Calculated properties

Task: estimate the r²SCAN+rVV10 result for one Ar atom on free-standing graphene with a Stone-Thrower-Wales defect (remark: bonds of the sheet break open).
Answer: zero-point contribution to the permeation TS energy with respect to the isolated gas-phase species 0.053 eV